## rock-salt TiN [Fm-3m], (001) surface, 12.6 Å film
PBEsol results
average nearest-neighbour interatomic distance: 2.056 angstrom
slab thickness d between the centres of the outermost atoms: 10.62 angstrom
shortest interatomic distance: 1.966 angstrom